Calculated properties

With r²SCAN, we obtain for In2WO6 (P42/mnm, no. 136) a theoretical minimum direct band gap of 2.035 eV.

Calculations on the (001) ordered NiGe0.5Si0.5 surface (P21/m, no. 11) (17.0 Å thick film) with GGA-PBEsol yield a surface energy of 1.64 J m-2.

Calculations on a copper dopant on a gold site in Zr2Au (I4/mmm, no. 139) (site fraction 1/9) with GGA-PBE yield a N(E) within ~0.4 eV of EF of 0.695 states/eV per atom.

With GGA-PBEsol, we obtain for MoB4 (Immm, no. 71) a lattice parameter along the a axis of 2.942 Å, a unit cell dimension b of 4.948 Å and a c-axis length of 5.756 Å.

Calculations on the (111) L12 TaCo3 surface (4.1 Å thick film) with WC (remark: doubtful: it includes the strain energy of another functional's geometry) yield a surface energy of 3.23 J m-2.

Calculations on a neutral sulfur self-interstitial in ordered ZnS0.25Se0.25Te0.5 (P-42m, no. 111) (32 atoms per supercell) with DFT-LDA yield a theoretical max. energy gap near EF of 1.097 eV and a theoretical occupied-unoccupied gap of 1.097 eV.

With GGA-PBEsol, we obtain for Ga2Al2AsP3 (Fmm2) a lattice parameter along the a axis of 7.790 Å, a unit cell dimension b of 7.799 Å and a c-axis length of 11.00 Å.

Calculations on ZnGePAs (R3m) with GGA-PBE yield a N(E) within ~0.4 eV of EF of 0.243 states/eV per atom.

With r²SCAN, we obtain for an oxygen dopant on a nitrogen site (site 2 of 2) in Ta5NbN3 (Cm, no. 8) (site fraction 1/9) a N(E) within ~0.4 eV of EF of 0.378 states/eV per atom.

With RPBE, we obtain for the (100) surface of HfTiCu2Ge2 (I4mm) (3.7 Å film) a N(E) within ~0.2 eV of EF of 0.883 states/eV per atom.

Calculations on the (11-20) CuPt-type GaAs0.5Sb0.5 surface (8.5 Å thick film) with GGA-PBE yield a conduction band minimum below the vacuum level of 3.96 eV.

Calculations on the (100) MoCoNiSi6 surface (I4mm, no. 107) (3.6 Å thick film) with GGA-PBE yield a N(E) within ~0.2 eV of EF of 0.608 states/eV per atom.

Calculations on a neutral hydrogen interstitial defect in Mg3NP (Pnma, no. 62) (40-atom supercell, referenced to the pure elements) with r²SCAN (remark: doubtful: it includes the strain energy of another functional's geometry) yield an E_form of 1.72 eV.

With r²SCAN, we obtain for the (0001) LiZn3 surface (P63/mmc, no. 194) (8.7 Å thick film) (remark: doubtful: it includes the strain energy of another functional's geometry) a surface energy of 0.91 J m-2.

With PET-MAD-S 1.6 (machine-learned potential), we obtain for the (11-20) Ti2CN surface (R-3m, no. 166) (7.6 Å thick film) a surface energy of 3.59 J m-2.

Calculations on an ultrathin sheet of CrSiTe3 (R-3, no. 148) (2 layers thick) with DFT-LDA yield an E_vac − E_VBM of 5.23 eV.